Calculated properties

* SeSn2 (P63/mmc): r²SCAN+SOC E_form 0.0 eV per atom
* Ca3O6Sc2 (I4/mmm): DFT-PBEsol E_form -3.2 eV per atom